First-principles data

At the PBEsol level, the (010) facet of Hf3WC4 [C2/m] (8.0 Å film) shows an electron work function of 3.59 eV.
According to r2SCAN, the (001) facet of Hf2Sn [I4/mmm] (14.4 Å film) has an electron work function of 3.93 eV.
According to mBEEF, the (11-20) facet of GeSi8C [R3m] (7.4 Å film) has an electron work function of 5.28 eV.
According to vdW-DF3-opt2, the (100) facet of Ba8La [I4/mmm] (6.3 Å film) has an electron work function of 2.66 eV.
At the HSE03 level, the (111) facet of Ba2Sr6Au [Fm-3m] (7.0 Å film) shows an electron work function of 2.54 eV.
At the LDA level, the (11-20) facet of Ti3MoC3N [R3m] (6.0 Å film) shows an electron work function of 4.13 eV.
According to PBEsol, a (10-10) slab of Mg3Y3Zn2Al (about 13 Å thick (on the ordered crystal's own axes), with Dy for the outermost Y) (remark: doubtful: the cells may differ in a second way, such as a distortion that only some of them made, so their differences needn't come from the stated change) has an electron work function of 3.03 eV.
According to r2SCAN, the (100) facet of PdNi4 [C2/m] (7.2 Å film) has an electron work function of 4.62 eV.
At the PBEsol level, a (10-10) slab of YbAuSb (about 8 Å thick, with Pd for the outermost Au) (remark: doubtful) shows an electron work function of 4.54 eV.
According to HSE06, the (100) facet of Nb3MoCN2 [Immm] (6.5 Å film) has an electron work function of 3.32 eV.
At the vdW-DF2 level, the (10-11) surface of LaZn2As2 [P-3m1] (9.7 Å film) shows an electron work function of 3.65 eV.
At the HISS level, the (11-20) surface of VCo2Si3 [R3m] (3.7 Å film) shows an electron work function of 4.63 eV.
At the TM level, the (11-20) facet of SrCuBi [P-6m2] (18.2 Å film) shows an electron work function of 3.40 eV.
At the HSE06+D3(BJ) level, an ultrathin sheet of Ni3GaTe2 [P6_3/mmc] (1 layer) shows an electron work function of 4.48 eV.
According to TM, the (0001) facet of Pt7Au2 [P-31m] (20.6 Å film) has an electron work function of 5.74 eV.
At the v2-sregTM level, the (100) facet of VCo2NiSi5 [Imm2] (7.5 Å film) shows an electron work function of 4.80 eV.
At the PBEsol level, the (100) facet of YFePdSi2 [I-4m2] (5.9 Å film) (remark: doubtful) shows an electron work function of 4.20 eV.
At the HSE06 level, the (110) facet of Ti2Fe [I4/mmm] (6.3 Å film) shows an electron work function of 4.16 eV.
According to TASK, the (100) facet of IrB [Cmcm] (6.0 Å film) has an electron work function of 4.59 eV.
At the r2SCAN level, a (0001) slab of Co2Si3 (about 9 Å thick, with Ge for the outermost Si) shows an electron work function of 4.84 eV.
According to vdW-DF-C09, the (100) surface of HfNb2Si2 [P4/mbm] (6.8 Å film) has an electron work function of 3.82 eV.
At the PBEsol level, the (110) facet of Zr5TaZn4 [P4/mmm] (4.7 Å film) (remark: doubtful: this method may have relaxed the cell to another structure than the given one) shows an electron work function of 4.10 eV.
According to PBEsol, the (100) surface of KAgInCl6 [C2] (10.4 Å film) has an electron work function of 6.41 eV.
According to r2SCAN+rVV10, the (110) facet of Sc2NiAg [P4/mmm] (4.5 Å film) has an electron work function of 3.38 eV.
At the r2SCAN level, the (100) facet of Nb8Ni [I4/mmm] (4.8 Å film) shows an electron work function of 3.73 eV.
At the HSE06 level, the (001) facet of RuRh2 [I4/mmm] (5.7 Å film) shows an electron work function of 4.55 eV.
At the BEEF-vdW level, a (10-10) slab of AuBi (about 12 Å thick, with Pb for the outermost Bi) shows an electron work function of 4.01 eV.
At the HSE06 level, the (001) facet of Sc3Cu [Pnma] (9.0 Å film) shows an electron work function of 3.82 eV.
At the r2SCAN+SOC level, the (10-11) facet of PtAg2 [P-3m1] (6.9 Å film) shows an electron work function of 4.61 eV.
According to PBEsol, the (11-20) facet of ZrNb3N4 [P-6m2] (4.5 Å film) has an electron work function of 3.88 eV.
According to r2SCAN+SOC, the (010) surface of Ca2PdAu [P21/m] (6.7 Å film) has an electron work function of 3.18 eV.
At the r2SCAN level, the (110) facet of MnRu2Sn [Fm-3m] (4.3 Å film) (remark: not the ground state; doubtful) shows an electron work function of 4.36 eV.